Computed values

GGA-PBEsol run on Cd4SiS6 (space group Cc) finished: computed band gap = 1.43 eV [lab value: band gap 2.75 eV (monoclinic)]
GGA-PBEsol run on Na5LiSe6 (space group P-62m), +1.6% uniaxial strain along [001] finished: electronic DOS in a window of about ±0.4 eV centered on the Fermi energy = 0.285 states/eV per atom, ΔE vs. the undeformed cell = 0.690 meV per atom, uniaxial normal stress (compression negative) = 0.574 GPa
PET-MAD-S 1.6 (machine-learned potential) run on tetragonal Na4BaS2Br2 (space group P4/mmm) finished: volume = 31.5 Å³/atom
PBE0@PBE run on triclinic Li4SiO4 (space group P-1) finished: computed minimum direct band gap = 7.664 eV
LDA+U run on orthorhombic HMnO2 (space group Cmcm) finished: electronic DOS in a window of about ±0.2 eV centered on the Fermi energy = 0.246 states/eV per atom, spin polarization ratio near the Fermi energy = 100 %, max. atomic spin moment ms = 3.921 Bohr magnetons
WC run on hexagonal VMnFe4 (space group P-6m2) (remark: doubtful: the average over energy may be far from the value at the Fermi level itself, and can even change the other way) finished: electronic DOS in a window of about ±0.4 eV centered on the Fermi energy = 1.258 states/eV per atom, spin polarization ratio near the Fermi energy = -3.47 %
GGA-PBEsol run on SnZrO3 (space group R3m), -1% biaxial strain in the (0001) plane finished: cell parameter a = 5.826 Å, c-axis length = 7.318 Å, density ρ = 5.974 g/cc, average nearest-neighbor distance = 2.058 Å, shortest O–neighbor distance in the first coordination shell = 2.015 Å, longest O–X distance (X = first-shell neighbor) = 2.229 Å
vdW-DF-C09 run on tetragonal SrBr2 (space group P4_2/mnm) finished: lowest q = 0 optical phonon frequency ν_opt (minus sign if imaginary) = -42.99 cm^-1